DFT results

When In on Si's site next to interstitial H in diamond cubic Si (Fd-3m) (charge 0, C1 but nearly Cs symmetry) is calculated with HSE06 at r2SCAN's lattice, the H–Si bond length at the defect (64-site supercell, single k-point) is 1.490 angstrom. We ran HSE06 at r2SCAN's lattice on a complex of a hydrogen interstitial defect and chlorine replacing carbon (H$_{\mathrm{i}}$–Cl$_{\mathrm{C}}$) in 4H-SiC (P6$_{3}$mc, hexagonal) (4H host, defect charge -1, C1 with pseudo-Cs symmetry) and found that its length of the shortest H–Si bond at the defect center is 1.492 angstrom.